V2CdBr6 in C2/m, no. 12 / rVV10 (remark: not the ground state) / bulk modulus: 25 GPa